Computed values

| Compound | Space group | System | Theory | Remark | Result |
|---|---|---|---|---|---|
| Zn3InAl | P63mc | - | HSE06 hybrid DFT | doubtful: the k-mesh, or the interpolation on it, may be too coarse | density of electronic states g(E) within roughly 0.2 eV on either side of the Fermi level 0.279 states/eV per atom |
| Mo3IrRhAl3 | P3m1 | - | sX-LDA | doubtful: the average over energy may be far from the value at the Fermi level itself, and can even change the other way | density of electronic states g(E) within roughly 0.2 eV on either side of the Fermi level 0.459 states/eV per atom |
| Cu3Au-type Ni3Sn | - | - | OFR2 | - | density of electronic states g(E) within roughly 0.2 eV on either side of the Fermi level 0.685 states/eV per atom; average v_F 1.477 10⁵ m/s |
| ScTiAl6 | P-6m2 | - | LDA (VWN) | - | density of electronic states g(E) within roughly 0.2 eV on either side of the Fermi level 0.470 states/eV per atom |
| BaInGa3 | I-4m2 | (001) in-plane biaxial strain of +2% | HSE06 hybrid DFT | - | density of electronic states g(E) within roughly 0.2 eV on either side of the Fermi level 0.251 states/eV per atom; energy relative to the unstrained structure 4.683 meV/atom; direction-averaged in-plane stress σ_ip (positive for tension) 1.566 GPa |
| Ta2VCo2Mo | C2/m | - | optB88-vdW | - | density of electronic states g(E) within roughly 0.2 eV on either side of the Fermi level 1.303 states/eV per atom |
| HfMoGe4 | C2/m | - | rev-vdW-DF2 | - | density of electronic states g(E) within roughly 0.2 eV on either side of the Fermi level 0.312 states/eV per atom |
| WTiPd4 | P4/mmm | - | HISS | - | density of electronic states g(E) within roughly 0.2 eV on either side of the Fermi level 0.595 states/eV per atom |
| CoNiCd2 | P4/mmm | - | r2SCAN+SOC | - | density of electronic states g(E) within roughly 0.2 eV on either side of the Fermi level 0.746 states/eV per atom |
| BaCd3Te4 | P4/mmm | - | r2SCAN meta-GGA | - | density of electronic states g(E) within roughly 0.2 eV on either side of the Fermi level 0.401 states/eV per atom |
| Sn7C | Pmm2 | +1.5% strain applied along the [001] axis | GGA-PBEsol | - | density of electronic states g(E) within roughly 0.2 eV on either side of the Fermi level 0.222 states/eV per atom; energy relative to the unstrained structure 0.844 meV/atom; uniaxial stress (tension positive) 0.639 GPa |
| MgYIr2Ga2 | P-3m1 | - | HSE06 hybrid DFT | - | density of electronic states g(E) within roughly 0.2 eV on either side of the Fermi level 0.157 states/eV per atom |
| CeFeGe3 | I4mm | +2% strain along [001], no Poisson relaxation | EV93 | doubtful: the average over energy may be far from the value at the Fermi level itself, and can even change the other way | density of electronic states g(E) within roughly 0.2 eV on either side of the Fermi level 1.102 states/eV per atom |
| LaGaAl3 | I4mm | - | r2SCAN+SOC | - | density of electronic states g(E) within roughly 0.2 eV on either side of the Fermi level 0.482 states/eV per atom |
| NbCuAl | P63/mmc | - | vdW-DF3-opt1 | - | density of electronic states g(E) within roughly 0.2 eV on either side of the Fermi level 0.415 states/eV per atom |
| TiPt2Ge3 | Pm | on the lattice of HfPt2Ge3 | DFT-LDA | - | density of electronic states g(E) within roughly 0.2 eV on either side of the Fermi level 0.734 states/eV per atom |
| LaCoGa3 | I4mm | - | LAK | - | density of electronic states g(E) within roughly 0.2 eV on either side of the Fermi level 0.769 states/eV per atom |
| YPd2AlGa2 | P-3m1 | - | r2SCAN-L | - | density of electronic states g(E) within roughly 0.2 eV on either side of the Fermi level 0.479 states/eV per atom |
| PtRu | R-3m | keeping the PtCu lattice | GGA-PBEsol | - | density of electronic states g(E) within roughly 0.2 eV on either side of the Fermi level 1.181 states/eV per atom; average v_F 5.214 10⁵ m/s; directionally averaged bare plasma frequency 8.915 eV; bare in-plane plasma frequency ω_p,ab 8.784 eV; ω_p ∥ c 9.172 eV; ⟨ρλ⟩ (orientational average) 3.925 10⁻¹⁶ Ω m² |
| LaNiBi2 | P4/nmm | - | GGA-PBEsol | - | density of electronic states g(E) within roughly 0.2 eV on either side of the Fermi level 0.694 states/eV per atom |
| ZrIrPtNi | Pmmm | - | r2SCAN+SOC | doubtful: the cells may be in different spin or electronic states, so their differences needn't come from the stated change | density of electronic states g(E) within roughly 0.2 eV on either side of the Fermi level 0.476 states/eV per atom |
| A15 V3Ge | Pm-3n | -1.5% strain along [001], no Poisson relaxation | TM | - | density of electronic states g(E) within roughly 0.2 eV on either side of the Fermi level 1.468 states/eV per atom; energy relative to the unstrained structure 3.804 meV/atom; uniaxial stress (tension positive) -6.148 GPa |
| ZnPbSn2Te4 | P2/m | - | r2SCAN meta-GGA | - | density of electronic states g(E) within roughly 0.2 eV on either side of the Fermi level 0.156 states/eV per atom |
| ZrTaGa | P4/nmm | - | DFT-LDA | - | density of electronic states g(E) within roughly 0.2 eV on either side of the Fermi level 0.784 states/eV per atom |
| ScNi4Cu | F-43m | - | HSE06 hybrid DFT | - | density of electronic states g(E) within roughly 0.2 eV on either side of the Fermi level 0.444 states/eV per atom |
| MgHfPd2 | Fm-3m | +3% biaxial strain in the (111) plane, other dimensions held | LAK | - | density of electronic states g(E) within roughly 0.2 eV on either side of the Fermi level 0.572 states/eV per atom; average v_F 6.237 10⁵ m/s; energy relative to the unstrained structure 26.02 meV/atom; direction-averaged in-plane stress σ_ip (positive for tension) 7.236 GPa |
| SbTe5 | P2/m | (001) in-plane biaxial strain of +3% | DFT-LDA | - | density of electronic states g(E) within roughly 0.2 eV on either side of the Fermi level 0.616 states/eV per atom; direction-averaged in-plane stress σ_ip (positive for tension) 1.040 GPa |
| AlSc2In | Pmmm | - | HSE12s | - | density of electronic states g(E) within roughly 0.2 eV on either side of the Fermi level 0.591 states/eV per atom; average v_F 3.979 10⁵ m/s; Voigt–Reuss–Hill shear modulus 54.40 GPa; Hill-averaged Young's modulus 132.0 GPa; Voigt-Reuss-Hill Poisson ratio ν_VRH 0.213; longitudinal sound speed in the polycrystalline material 5.705 km s⁻¹ |
| Ti3TaIn2 | P4/mmm | pressure: 10 GPa | SOGGA11 | - | density of electronic states g(E) within roughly 0.2 eV on either side of the Fermi level 0.695 states/eV per atom |
| Zr3Pt | Pm-3n | keeping the Ti3Pt lattice | HSE03 | - | density of electronic states g(E) within roughly 0.2 eV on either side of the Fermi level 0.788 states/eV per atom |
| CdYAl4 | Immm | - | LDA (VWN) | - | density of electronic states g(E) within roughly 0.2 eV on either side of the Fermi level 0.332 states/eV per atom |
| Ti4ZnAlN2 | P-6m2 | - | r2SCAN+D3(BJ)-ATM+SOC | - | density of electronic states g(E) within roughly 0.2 eV on either side of the Fermi level 0.399 states/eV per atom |